Calculations on Sn3S2Se4 (P3m1, trigonal) (+1% strain applied along the [0001] axis) with r2SCAN+D3(BJ) (remark: without LO-TO splitting) yield a highest zone-center phonon frequency of 325 cm-1.
Calculations on Pb4F4I3Br (I4mm, tetragonal) with r2SCAN+rVV10 (remark: without LO-TO splitting) yield a highest zone-center phonon frequency of 274 cm-1.
With r2SCAN meta-GGA, we obtain for Ta4Nb4NiPd3 (I4mm) (remark: without LO-TO splitting) a highest zone-center phonon frequency of 254 cm-1.
With DFT (PBEsol), we obtain for strontium hexafluoroplumbate(IV) (R-3, rhombohedral) (applied [1-100]–[11-20] shear of +2.25%) (remark: without LO-TO splitting) a highest zone-center phonon frequency of 541 cm-1.
With PET-OMat-S (machine-learned potential), we obtain for Ti4ZnSiC2 (P-6m2, hexagonal) (remark: without LO-TO splitting) a highest zone-center phonon frequency of 633 cm-1.
Calculations on Cs2Ag2HfSe3S (P1, triclinic) with r2SCAN meta-GGA (remark: without LO-TO splitting) yield a highest zone-center phonon frequency of 351 cm-1.
With HSE06 hybrid DFT, we obtain for ScSnTe (P4/nmm, tetragonal) (remark: doubtful: the cell may not be fully relaxed; without LO-TO splitting) a highest zone-center phonon frequency of 199 cm-1.
With PET-OMAD-S (machine-learned potential), we obtain for TiNbVBi (I4/mmm, tetragonal) (remark: without LO-TO splitting) a highest zone-center phonon frequency of 238 cm-1.
Calculations on TiPb2O6 (P-31m, trigonal) with DFT-LDA (remark: without LO-TO splitting) yield a highest zone-center phonon frequency of 680 cm-1.
With DFT (PBEsol), we obtain for La6Te4SO (C2/m) (at 8 GPa) (remark: without LO-TO splitting) a highest zone-center phonon frequency of 324 cm-1.
With r2SCAN+rVV10, we obtain for TiHf2S2Se4 (C2, monoclinic) (remark: without LO-TO splitting) a highest zone-center phonon frequency of 311 cm-1.
Calculations on IrSF (P3m1, trigonal) (P = 2 GPa) with optPBE-vdW (remark: without LO-TO splitting) yield a highest zone-center phonon frequency of 457 cm-1.
With HSE06 hybrid DFT, we obtain for IrCu3 (Pm-3m) (remark: without LO-TO splitting) a highest zone-center phonon frequency of 239 cm-1.
Calculations on TiMo2TaSi4 (Pmm2, orthorhombic) (+3% strain applied along the [010] axis) with DFT (PBEsol) (remark: without LO-TO splitting) yield a highest zone-center phonon frequency of 397 cm-1.
With r2SCAN meta-GGA, we obtain for copper(II) metavanadate (P-1, triclinic) (-0.5% strain applied along the [001] axis) (remark: without LO-TO splitting) a highest zone-center phonon frequency of 960 cm-1.
Calculations on IrCd2 (Fm-3m) (on the lattice of IrIn2) with N12 (remark: without LO-TO splitting) yield a highest zone-center phonon frequency of 145 cm-1.
With DFT (PBEsol), we obtain for Co2NiAl (P4/mmm, tetragonal) (remark: without LO-TO splitting) a highest zone-center phonon frequency of 357 cm-1.
Calculations on NaAuSrSe2 (P2/c) with DFT (PBEsol) (remark: without LO-TO splitting) yield a highest zone-center phonon frequency of 238 cm-1.
With r2SCAN meta-GGA, we obtain for ZrPSe (Immm, orthorhombic) (remark: without LO-TO splitting) a highest zone-center phonon frequency of 356 cm-1.
Calculations on MnPdNi4 (F-43m, cubic) with r2SCAN meta-GGA (remark: doubtful; without LO-TO splitting) yield a highest zone-center phonon frequency of 387 cm-1.
With HSE06 hybrid DFT, we obtain for HfV2C2 (R-3m, rhombohedral) (remark: without LO-TO splitting) a highest zone-center phonon frequency of 656 cm-1.
With r2SCAN meta-GGA, we obtain for tantalum monoboride (Cmcm, orthorhombic) (remark: without LO-TO splitting) a highest zone-center phonon frequency of 605 cm-1.
With DFT (PBEsol), we obtain for MgAgAs (P4/nmm, tetragonal) (remark: without LO-TO splitting) a highest zone-center phonon frequency of 245 cm-1.
Calculations on Au2Cu (P4/nmm) with r2SCAN meta-GGA (remark: without LO-TO splitting) yield a highest zone-center phonon frequency of 210 cm-1.